First-principles data

| crystal | symmetry | case | theory | remark | result |
|---|---|---|---|---|---|
| Al(CH3)3F(ads) → Al(CH3)2F(ads) + CH3(ads) on Rh(111) | - | - | rev-vdW-DF2 | the path may not begin at the reactant's pose; DFT didn't follow the whole path | Al-C distance in the transition state (breaking bond) 2.39 Å; magnitude of the transition state's imaginary frequency (rigid slab) 62 cm-1; net Bader charge on the adsorbate in the transition state -0.23 e; zero-point correction to the forward barrier -0.03 eV |
| non-crystalline In-Ga oxide of metal composition In:Ga = 3:1 | - | O atom (bonded to 1 In and 2 Ga; 3.01 Å from the defect) at an O vacancy holding one H (charge +1; as H on metal; the missing O was bonded to 2 In and 1 Ga; nearest metals Ga at 1.8 Å, In at 2.6 Å, In at 2.6 Å, Ga at 2.9 Å and In at 3.6 Å) | LAK on r²SCAN geometries | such values missed their lab check; a learned potential made the glass | quadrupole coupling C_Q of ¹⁷O 4.77 MHz |
| diamond cubic Si | Fd-3m | B on Si's site next to interstitial Fe, charge 0, C3v symmetry, local vibrational mode: the highest of 2 found about its light atoms | RPBE at r²SCAN's lattice | further local modes may be missing | harmonic wavenumber (64-site cell, one k-point) 639 cm-1 |
| reduced-density amorphous InGaZnO4 (ρ = 4.75 g cm⁻³) | - | O atom (bonded to 2 In and 1 Ga; to 3 In and 1 Ga without the defect; 3.19 Å from the defect) at interstitial H (charge -1; as a hydroxyl; nearest metals Zn at 2.5 Å, In at 2.7 Å, In at 2.7 Å, Ga at 2.9 Å and Ga at 3.6 Å) | LAK on r²SCAN geometries | such values missed their lab check; a learned potential made the glass; it may ionize in a larger cell; metals trap two of the electrons, and in HSE06 such forms are almost never as stable as charge +1; the sign means little, as η is near 1 | quadrupole coupling C_Q of ¹⁷O -4.32 MHz |
| vacuum-separated ZrO2 (001) slab containing 8 cation planes and constructed from the tetragonal structure (space group P42/nmc) | - | reference cell for hkl: 3.6 × 3.6 × 5.2 Å, adsorbate loading per face: 2 H2O per 26 Å² | LDA on r²SCAN+rVV10 geometries | not checked against measurements; it may have no barrier to the lower form; only metastable | energy relative to the bulk monoclinic (P21/c) phase and free H2O at 0 K -0.2 meV per cation |
| reaction HF* → F* + H* on Si-terminated tetragonal MoSi2(112) precovered with 14.5 F per nm² | - | supercell area of 1.24 nm² | harmonic transition-state theory on optB88-vdW//rev-vdW-DF2 | the same calculation in rev-vdW-DF2 missed its lab check on clean surfaces' barriers; the surface itself rearranges; the layer has a lower arrangement that the search missed; the layer rearranges into a higher form than its reference, and a lower one may exist; may include a further rebuilding of the surface | log10 of the backward rate constant in s⁻¹ (300 °C, per site at unit coverages) -4.3 |
| m-hafnium oxide | - | N–Si defect pair (N_i–Si_Hf), charge +1, atom: Si with 3 O at 1.62 to 1.65 Å and 1 N at 1.80 Å, part of the defect | HSE06 ΔSCF on r²SCAN geometries | such values missed their lab check; the frozen core may make Si's shifts 10 to 20% too large | core-level Si 2p binding-energy shift (relative to Si on Hf's site at charge 0) 0.07 eV |
| gaseous C3H8 | - | name: propane | r²SCAN-D4//ωB97X-D3(BJ) | this method's mean absolute error is over its lab check's limit | vertical ionization energy 11.28 eV |
| Mn substituting for Cu at the Σ5 (310)[001] symmetric tilt grain boundary in θ-CuAl2 | - | one solute atom per 0.91 nm² | r2SCAN | not checked against measurements | segregation energy from a substitutional site in bulk CuAl2 (negative if bound) (most stable site) 0.06 eV |
| model SiOCH: methylated a-SiO2, 2.8 Si-CH3 nm⁻², 1.4 OH nm⁻² | - | reaction O-H* + MoOCl4 → O-MoCl4(OH)*, surface cell area 1.45 nm² | optB88-vdW//r²SCAN+rVV10 | r2SCAN+rVV10 missed its lab check on barriers; one patch of a glass that a learned potential made; the slab may have a lower form | activation barrier (from the adsorbed state) 1.33 eV; transition-state energy (relative to the separated reactants) 0.47 eV |
| copper (Cu) | Fm-3m, no. 225 | uniaxial tension along [111] superimposed on a constant hydrostatic pressure of 8 GPa, other stress components relaxed, stress and strain relative to the hydrostatic state | r2SCAN | past the first instability in r2SCAN | strain enthalpy (at 27.5% tensile strain) 403.4 meV/atom; strain enthalpy (at 30% tensile strain) 452.3 meV/atom |
| aqueous cleavage of the Si-O bond of SiF3-OSi(CH3)3 (a cluster model of a silylated oxide or low-k film) by HF | - | 3 extra explicit H2O, [etchant] = 1 M, associative pathway | r²SCAN-D4/SMD//B3LYP-D4 | this method missed its lab check; the change with temperature is unreliable | log10 of the Eyring rate per bond in s⁻¹ (80 °C, 1 mol/L of etchant) 5.2 |
| neutral Al atom interacting with a neutral Cd atom in vacuum | - | lowest state found, E(AB) − E(A) − E(B) | scalar-relativistic LDA | not checked against measurements | interaction energy (0.2 Å apart) 11122.0 eV; interaction energy (0.25 Å apart) 6830.5 eV; interaction energy (0.3 Å apart) 4513.9 eV; interaction energy (0.35 Å apart) 3146.5 eV; interaction energy (0.4 Å apart) 2232.4 eV; interaction energy (0.45 Å apart) 1601.4 eV |
| an N dangling bond (backed by two Si) near the interface of Si3N4 on the polar faces of Al0.25Ga0.75N | - | 2.4 Å into the amorphous Si3N4 from interface 2, the N face, (000-1), of Al0.25Ga0.75N against Si3N4, total charge 0, reaction: N• + H2 → N-H + H | LC-ωPBE | one path at one site in one model; the released atom ends up bonded, not free; not checked against measurements | energy of the initial state relative to the neutral dangling bond alone and H2 in the gas 0.35 eV; energy of the transition state relative to the neutral dangling bond alone and H2 in the gas 1.38 eV; reaction energy from separated reactants to separated products 0.16 eV |
| detachment of CH3C(CH)C(CH2)CH3 from the Ru adatom of Ru(CH3C(CH)C(CH2)CH3)* on Ru(10-11), with CH3C(CH)C(CH2)CH3 remaining on the surface | - | - | rev-vdW-DF2 | this method missed its lab check | activation barrier from the adsorbed reactant 0.36 eV |
| reaction MoCp(CO)2(NO)* + O* → MoCp(CO)(NO)* + CO2* on Mo(110) | - | - | rev-vdW-DF2 | this method puts whole depositions too far uphill | reaction energy (each species adsorbed separately) 1.43 eV |
| aqueous half-reaction [Fe(CN)4(H2O)2]⁻ + e⁻ ⇌ [Fe(CN)4(H2O)2]²⁻ | - | ligand, in any protonation state: cyanide | PBE0-D3(BJ)/SMD//B3LYP-D4 with no outer waters and a literature proton hydration energy | the same calculation in ωB97M-V/SMD missed its lab check; the method's mean absolute error on like measurements is 0.38 V; a species may have a lower form | standard reduction potential vs SHE 0.17 V |
| bare anatase TiO2(101) slab | - | ordered monolayer of the thiol C4H10S (R-SH → RS* + H*, R = butyl, H* on a surface anion) | rev-vdW-DF2 | this kind of calculation missed its lab check; at one density or more, protons moved, so the layer isn't quite the equation's product | packing density with the lowest energy per molecule (out of 2.58, 3.45 and 5.17) 2.58 molecules/nm² |
| O vacancy decorated with 2 H atoms close to the a-Al2O3/bixbyite-In2O3(001) interface | - | in the bixbyite In2O3 region, d = 4.7 Å from interface 1 | HSE06 | one site in one model; the passivant doesn't stay bonded at the defect; this method missed its lab check | transition level above valence band of bixbyite In2O3 (+4/+2) 2.07 eV |
| gas-phase reaction Co(MeCp)2 + NH3 → Co(MeCp)(NH2) + MeCpH | - | - | transition-state theory on ωB97M(2)//PBE0-D3(BJ) | not checked against measurements; the saddle lies below the separated products; far from the other functionals; a ground state's spin is unsure; the products need a change of spin; the barrier from the reactants' complex may be much higher | log10 of the rate per molecule in s⁻¹ under 100 Pa of the co-reactant (200 °C) -18.5; log10 of the rate per molecule in s⁻¹ under 100 Pa of the co-reactant (300 °C) -13.7; log10 of the rate per molecule in s⁻¹ under 100 Pa of the co-reactant (400 °C) -11.3 |
| solid MnCl2 | R-3m | etch reaction MnCl2(s) + 2 pyridine(g) → MnCl2(py)2(g) (py = pyridine) | ωB97M-V//r²SCAN+rVV10 | only r2SCAN+rVV10 has a lab check's verdict | overall reaction energy per atom removed 0.07 eV |
| electron-attachment-induced CF3 loss from gas-phase C6F12O giving CF3CFC(O)CF2CF3⁻ | - | parent molecule: perfluoro(2-methyl-3-pentanone) | B2GP-PLYP-D3(BJ)//ωB97X-D3(BJ) | not checked against measurements | thermochemical threshold energy at 0 K -0.08 eV |
| gaseous InH2(NEtMe) | - | name: (ethylmethylamido)dihydridoindium | binary-encounter-Bethe (BEB) theory on Hartree-Fock orbitals with an ωB97M-V threshold | not checked against measurements | electron-impact ionization rate coefficient (Maxwellian electrons, kT = 2 eV) 6.2e-16 m³/s; electron-impact ionization rate coefficient (Maxwellian electrons, kT = 3 eV) 3.9e-15 m³/s; electron-impact ionization rate coefficient (Maxwellian electrons, kT = 5 eV) 2.2e-14 m³/s; electron-impact ionization rate coefficient (Maxwellian electrons, kT = 10 eV) 1.1e-13 m³/s |
| amorphous multicomponent oxide with In, Ga and Zn cations in a mole ratio of 1:3:2 | - | O atom (bonded to 1 Ga and 2 Zn; 3.01 Å from the defect) at an O vacancy (charge +2; the missing O was bonded to 3 Ga; nearest metals Ga at 2.3 Å, Ga at 2.6 Å, Ga at 2.8 Å, Ga at 2.8 Å and Zn at 2.9 Å) | HSE06 on r²SCAN geometries | such values missed their lab check; a learned potential made the glass | quadrupole coupling C_Q of ¹⁷O 5.88 MHz |